{"compound": "reduced-density amorphous InGaZnO4 (ρ = 5.24 g cm⁻³)", "system": "O atom (bonded to 2 In and 2 Zn; 3.78 Å from the defect) at interstitial H (charge -1; as H on metal; nearest metals Zn at 1.6 Å, Zn at 2.6 Å, Ga at 2.7 Å, Zn at 3.1 Å and In at 3.1 Å)", "method": "LAK on r2SCAN geometries", "remark": "such values missed their lab check; a learned potential made the glass; usually not the lowest form at this charge", "¹⁷O quadrupole coupling constant (C_Q) [MHz]": 2.12}